Task: estimate the r²SCAN on HSE06 geometries result for Pt_i in 4H-SiC (4H polytype, charge +1, spin 1/2, about C1 symmetry, nucleus: Si with 3 C at 1.79 to 2.03 Å and 1 Pt at 2.14 Å, 2.95 Å from the atom with the most spin) (remark: the isotropic part lacks core polarization).
Answer: isotropic ²⁹Si hyperfine coupling a -46.9 MHz and axial ²⁹Si hyperfine coupling b (A∥ = a + 2b) -2.92 MHz

Task: estimate the DFT-HSE06 result for a Se_Si-Ni_i pair in diamond cubic Si (charge +1, spin 1/2, about Cs symmetry, nucleus: Si with 4 Si at 2.35 to 2.36 Å, 5.8 Å from the atom with the most spin, mean of 2 alike) (remark: probably depends on the cell's size; the isotropic part lacks core polarization).
Answer: isotropic ²⁹Si hyperfine coupling a -16.0 MHz and axial ²⁹Si hyperfine coupling b (A∥ = a + 2b) -0.48 MHz